Simulation summary

MgHfN2 (#166) (at 2.5 GPa) was studied in DFT (r2SCAN), where its volume equals 11.0 Å³/atom.
Within DFT (PBEsol), NiAu (#129) is found to have a volume of 13.7 Å³/atom.
Within MACE-MPA-0 (machine-learned potential), MgTiSiO5 (#9) is found to have a volume of 11.6 Å³/atom.
Within DFT (PBEsol), double perovskite MgLa2GeO6 (+2% uniaxial strain along [11-20]) is found to have a volume of 11.7 Å³/atom.
Within DFT (PBEsol), Ti3ZnN (#221) is found to have a volume of 13.4 Å³/atom.
Within DFT (r2SCAN), VNb2C2 (Immm) is found to have a volume of 12.1 Å³/atom.
HfPd3Zn2 (#123) was studied in GAM, where its volume equals 16.4 Å³/atom.
InFeBr6 (#2) was studied in hybrid DFT (HSE06), where its volume equals 28.2 Å³/atom.